crystal; symmetry; theory; average bond length from Ca to its 17 closest atoms [Å]; average bond length from Sr to its 17 closest atoms [Å]
SrCaPd6Ga; Cm; r2SCAN; 3.322; 3.325